Simulation summary

Compound	Symmetry	Case	Theory	Result
ordered PbSe0.75Te0.25 (110)	P4/mmm, no. 123	t_film = 9.3 Å	GGA-PBEsol	computed direct band gap 0.471 eV
NbSe2Br2	C2/m	-	HSE06+D3	computed direct band gap 1.923 eV; directionally averaged hole effective mass (harmonic mean) 1.638 m₀
CaZnPH (11-20)	R-3m, no. 166	t_film = 8.0 Å	HSE	computed direct band gap 2.127 eV
ordered CdSe0.5Te0.5	Cm, no. 8	-	HISS	computed direct band gap 1.661 eV